Computed values

formula & space group & functional & result \\
\hline
ScGaAl2O6 & C2/c & r²SCAN shifted to the HSE06 gap & refractive index at 589 nm normal to the bc plane 1.79; index of refraction along b at a wavelength of 589 nm 1.84; refractive index at 589 nm for light polarized along c 1.84 \\
NaCr3Se3 & P63/m & r²SCAN shifted to the HSE06 gap & RI at 589 nm (polarization ⊥ c) 2.99; refractive index at 589 nm for light polarized along c 2.55 \\
Cu3 K3 S7 Th2 & No. 63 & r²SCAN shifted to the HSE06 gap & real part of the refractive index for E ∥ a at 589 nm 2.52; index of refraction along b at a wavelength of 589 nm 2.28; refractive index at 589 nm for light polarized along c 2.56 \\
Cl7 Mo2 O2 Tl1 & No. 2 & r²SCAN+U+rVV10 shifted to the HSE06 gap & index of refraction at 589 nm along a principal axis tilted 14° from a 2.17; RI at 589 nm (vibration direction 18° from b) 2.20; refractive index (589 nm, 33° from c) 2.21 \\
O4 Sm1 U1 & No. 166 & r²SCAN+U shifted to the HSE06 gap & RI at 589 nm (polarization ⊥ c) 2.24; refractive index at 589 nm for light polarized along c 2.28 \\
Ag1 Cl6 Li1 Np1 & No. 163 & r²SCAN+rVV10 shifted to the HSE06 gap & RI at 589 nm (polarization ⊥ c) 1.96; refractive index at 589 nm for light polarized along c 1.95 \\
Na2Al2SeS3 & C2 & r²SCAN shifted to the HSE06 gap & index of refraction at 589 nm along a principal axis tilted 9° from a 2.06; index of refraction along b at a wavelength of 589 nm 2.09; refractive index at 589 nm for light polarized nearly perpendicular to the ab plane 2.11 \\
Cl6 K1 Na1 Th1 & No. 163 & r²SCAN+rVV10 shifted to the HSE06 gap & RI at 589 nm (polarization ⊥ c) 1.65; refractive index at 589 nm for light polarized along c 1.63 \\
triplite lithium copper fluorosulfate & - & r²SCAN shifted to the HSE06 gap & refractive index (589 nm, 56° from c) 1.58; index of refraction at 589 nm along a principal axis tilted 29° from a 1.66; index of refraction along b at a wavelength of 589 nm 1.75 \\
At1 Ba1 Fe1 O6 & No. 149 & r²SCAN+U shifted to the HSE06 gap & RI at 589 nm (polarization ⊥ c) 2.18; refractive index at 589 nm for light polarized along c 2.00 \\
BaTlBi & P3m1 & r²SCAN shifted to the HSE06 gap + spin-orbit coupling & RI at 589 nm (polarization ⊥ c) 3.56; refractive index at 589 nm for light polarized along c 3.55 \\
Ag3 K3 P2 & No. 166 & r²SCAN+rVV10 shifted to the HSE06 gap & RI at 589 nm (polarization ⊥ c) 3.63; refractive index at 589 nm for light polarized along c 2.96 \\
Ag1 O8 V3 & No. 164 & r²SCAN shifted to the HSE06 gap & RI at 589 nm (polarization ⊥ c) 2.86; refractive index at 589 nm for light polarized along c 3.35 \\
ordered Sr$_{0.5}$Ca$_{1.5}$CuO$_3$ & No. 8 & r²SCAN shifted to the HSE06 gap & refractive index at 589 nm for light polarized along c 1.88; refractive index at 589 nm normal to the bc plane 2.03; index of refraction along b at a wavelength of 589 nm 2.71 \\
Ag2 Ba1 Se4 Sn1 & No. 23 & r²SCAN+rVV10 shifted to the HSE06 gap & real part of the refractive index for E ∥ a at 589 nm 3.11; index of refraction along b at a wavelength of 589 nm 3.11; refractive index at 589 nm for light polarized along c 2.79 \\
Mn5(HAsO4)2(AsO4)2·10H2O & P-1 & r²SCAN+U shifted to the HSE06 gap & refractive index (589 nm, 34° from c) 1.64; RI at 589 nm (vibration direction 39° from b) 1.65; index of refraction at 589 nm along a principal axis tilted 7° from a 1.68 \\
Cu9V4O18Cl2 & P-1 & r²SCAN shifted to the HSE06 gap & RI at 589 nm (vibration direction 58° from b) 2.15; index of refraction at 589 nm along a principal axis tilted 30° from a 2.25; refractive index (589 nm, 31° from c) 2.38 \\
Bi5 Nb1 O15 Ti1 W1 & No. 5 & r²SCAN shifted to the HSE06 gap & index of refraction along b at a wavelength of 589 nm 2.42; refractive index at 589 nm nearly parallel to a* 2.45; refractive index (589 nm, 7° from c) 2.47 \\
Ba1 S3 Sn1 & No. 62 & r²SCAN+rVV10 shifted to the HSE06 gap & real part of the refractive index for E ∥ a at 589 nm 3.03; index of refraction along b at a wavelength of 589 nm 2.89; refractive index at 589 nm for light polarized along c 2.74 \\
Au1 F6 Sr2 & No. 64 & r²SCAN shifted to the HSE06 gap & real part of the refractive index for E ∥ a at 589 nm 1.60; index of refraction along b at a wavelength of 589 nm 1.56; refractive index at 589 nm for light polarized along c 1.56 \\
C$_4$H$_{12}$B$_{10}$O$_4$ & No. 2 & r²SCAN+rVV10 shifted to the HSE06 gap & refractive index (589 nm, 44° from c) 1.68; refractive index (589 nm, 56° from c) 1.74; RI at 589 nm (vibration direction 23° from b) 1.79 \\
Mn2 O6 Rh1 & No. 162 & r²SCAN+U+rVV10 shifted to the HSE06 gap & RI at 589 nm (polarization ⊥ c) 2.96; refractive index at 589 nm for light polarized along c 2.48 \\
Ag1 Ca2 O6 Te1 & No. 1 & r²SCAN shifted to the HSE06 gap & refractive index (589 nm, 28° from c) 1.98; refractive index at 589 nm normal to the bc plane 2.36; index of refraction along b at a wavelength of 589 nm 3.88 \\
Ba2 K3 S6 U1 & No. 12 & r²SCAN+rVV10 shifted to the HSE06 gap & refractive index n for 589 nm light polarised normal to (001) 2.08; index of refraction along b at a wavelength of 589 nm 2.16; real part of the refractive index for E ∥ a at 589 nm 2.17 \\
Cr2 K4 O7 & No. 5 & r²SCAN+U shifted to the HSE06 gap & RI at 589 nm (vibration direction 17° from b) 1.88; index of refraction at 589 nm along a principal axis tilted 40° from a 1.88; refractive index (589 nm, 49° from c) 2.86 \\
Rb5NpS6 & C2/m & r²SCAN shifted to the HSE06 gap + spin-orbit coupling & index of refraction along b at a wavelength of 589 nm 2.26; refractive index (589 nm, 18° from c) 2.27; index of refraction at 589 nm along a principal axis tilted 39° from a 2.28 \\
C$_{16}$H$_{16}$ClNO$_4$ & No. 9 & r²SCAN+rVV10 shifted to the HSE06 gap & index of refraction at 589 nm along a principal axis tilted 13° from a 1.63; refractive index (589 nm, 34° from c) 1.84; index of refraction along b at a wavelength of 589 nm 1.95 \\
Gd1 O1 Se1 Tl1 & No. 129 & r²SCAN+rVV10 shifted to the HSE06 gap & RI at 589 nm (polarization ⊥ c) 3.79; refractive index at 589 nm for light polarized along c 3.34 \\
C$_6$H$_{10}$Cl$_4$N$_2$Pt & No. 14 & r²SCAN+rVV10 shifted to the HSE06 gap & index of refraction at 589 nm along a principal axis tilted 32° from a 1.81; index of refraction along b at a wavelength of 589 nm 1.87; refractive index (589 nm, 18° from c) 1.89 \\
Cl2 I4 Pt1 Rb2 & No. 12 & r²SCAN+rVV10 shifted to the HSE06 gap & refractive index at 589 nm nearly parallel to a* 2.18; refractive index (589 nm, 6° from c) 2.87; index of refraction along b at a wavelength of 589 nm 3.10 \\
Ba3CaSb2O9 & C2/c & r²SCAN shifted to the HSE06 gap & index of refraction along b at a wavelength of 589 nm 1.89; index of refraction at 589 nm along a principal axis tilted 9° from a 1.89; refractive index at 589 nm for light polarized nearly perpendicular to the ab plane 1.91 \\
Ag1 Ge1 O5 Sn1 & No. 15 & r²SCAN shifted to the HSE06 gap & refractive index (589 nm, 5° from c) 2.00; index of refraction along b at a wavelength of 589 nm 2.65; refractive index at 589 nm nearly parallel to a* 2.87 \\